We ran SOGGA on IrPTe [Pmn2₁] and found that its electron effective mass is 0.49 m_e.

We ran DFT (r2SCAN) on barium at the strontium position in BiP₂Sr₄ [I-42d] (1 in 16) and found that its average DOS within approximately ±0.4 eV of the Fermi level is 0.756 states/eV per atom.

We ran DFT (r2SCAN) on Fe₄GaW₃ [Pmmm] and found that its incompressibility is 201 GPa.

When a neutral Ir-on-Pt antisite in Mo3IrPtAl3 [R3] (32-atom cell, from the pure elements) is calculated with SCAN+rVV10 (remark: doubtful: it includes the strain energy of another functional's geometry), the defect formation enthalpy ΔHf is 0.14 eV.

We ran M06-SX on aluminum nitride and found that its theoretical max. energy gap near EF is 6.037 eV and its theoretical gap between the highest occupied and lowest unoccupied levels is 6.037 eV. Experiment gives it a band gap of 6.2 eV (2H, 300 K).

We ran DFT-PBEsol on nickel at the platinum position (4-fold site) in Ge₄Pt₃RuSr₂ [P-4m2] (1 in 9) (remark: doubtful: it relaxed to a cell whose proportions differ from the given one's by over 8%) and found that its average DOS within approximately ±0.4 eV of the Fermi level is 0.453 states/eV per atom.

When nitrogen at the phosphorus position (site 1 of 2) in AsGa₆P₅ [P31m] (1 in 15) is calculated with mBEEF (remark: doubtful: it includes the strain energy of another functional's geometry), the substitution energy E_sub is 1.22 eV.

When the (100) face of Cr₂O₈Sr₃ [C2] (8.6 Å film) is calculated with DFT (LDA), the maximum spin magnetic moment on a single atom is 1.469 μB.

We ran hybrid DFT (HSE06) on indium at the palladium position (4-fold site) in IrPd₃Sc₂Si₄ [C222] (1 in 9) (remark: doubtful) and found that its substitution energy E_sub is 2.78 eV.

When SnGe6SeS4Te2 [Imm2] is calculated with DFT (r2SCAN) (remark: doubtful: the cell and its end members may not have kept one structure), the mixing energy relative to SnGe₆Se₅Te₂ and SnGe₆S₅Te₂ in the Imm2 structure is 6.679 meV atom⁻¹.

When the (100) surface of WMo2Co2 [I4mm] (10.8 Å film) is calculated with PET-OMat-S (machine-learned potential), the specific surface energy is 3.04 J/m2.

When a neutral arsenic-site vacancy (next to 2 Al, 1 Ga and 1 In) in Al₃As₈Ga₂In₃ [P222] (32-atom cell) is calculated with DFT-PBEsol (remark: doubtful), the total spin magnetic moment of the cell is 0.297 μB and the maximum spin magnetic moment on a single atom is 0.037 μB.

We ran r2SCAN+D4 on a sheet of AgNCO [P21/m] (3 layers) and found that its ionization potential is 7.56 eV.

We ran hybrid DFT (HSE06) on a neutral gallium-site vacancy (6-fold site) in AlGa₃Mg₂O₈ [C2/m] (28-atom cell) and found that its theoretical max. energy gap near EF is 2.719 eV, its theoretical gap between the highest occupied and lowest unoccupied levels is 0.000 eV, its total spin magnetic moment of the cell is 3 μB and its maximum spin magnetic moment on a single atom is 0.588 μB.

We ran DFT (r2SCAN) on a neutral barium-site vacancy (4-fold site) in Ba₃CuIn [C2/m] (30-atom cell) (remark: doubtful: a reported test of magnetic order or of stability may not show what is said of it) and found that its average DOS within approximately ±0.4 eV of the Fermi level is 0.913 states/eV per atom.

When a neutral cobalt antisite on the gold site (next to 7 Al) in Al₆Au₃Co [P3m1] (40-atom cell, from the pure elements) is calculated with DFT-PBEsol (remark: doubtful), the defect formation enthalpy ΔHf is -0.80 eV.